MoWS4, free-standing 2D crystal
functional: GGA-PBEsol
ionization potential: 5.85 eV

Mo4Se7S, free-standing 2D crystal, biaxial in-plane strain ε = -1%
functional: GGA-PBEsol
remark: doubtful
ionization potential: 5.29 eV